{"compound": "cubic Si", "space_group": "Fd-3m", "system": "Si-site Bi at the (111) ISF, q = +1", "method": "r2SCAN (VASP)", "QTAIM charge of Bi in the site adjacent to the fault plane [e]": -0.2, "minimum Bi–Si separation for the site nearest the fault plane [Å]": 2.625, "off-site shift Δr(Bi) at the site closest to the fault [Å]": 0.02, "Bader charge of Bi far from the fault [e]": -0.3, "shortest Bi–Si bond length far from the fault [Å]": 2.619, "Bi off-site displacement (far from the fault plane) [Å]": 0.00}
{"compound": "additional bismuth atom in the amorphous Si3N4 matrix", "system": "in the -1 charge state, mean over the most stable site of each cell", "method": "DFT-r2SCAN", "remark": "a learned potential made the glass; the guest binds to a flaw of the glass in some cells", "QB(Bi) [e]": 0.97, "total spin moment of the cell [μB]": 0}
{"compound": "Bi adatom on a free-standing 1T-SnS2 monolayer containing a single top-layer S vacancy", "system": "adsorption from the upper side, relaxed", "method": "r2SCAN+rVV10", "QB(Bi) [e]": 0.14, "local magnetic moment on the Bi atom from Hirshfeld partitioning [μB]": 0.54, "total spin moment of the cell [μB]": 1, "nearest-neighbour Bi–Sn distance [Å]": 2.92}
{"compound": "Rh", "space_group": "Fm-3m", "system": "Bi on Rh's site at the intrinsic stacking fault on (111)", "method": "DFT-r2SCAN", "QTAIM charge of Bi in the site adjacent to the fault plane [e]": 0.68, "nearest-neighbor distance of Bi on the site nearest the fault plane [Å]": 2.753, "Bader charge of Bi far from the fault [e]": 0.68, "nearest-neighbor distance of Bi far from the fault [Å]": 2.749, "relaxation volume Ω_rel in the bulk-like region distant from the fault [Å3]": 8.9}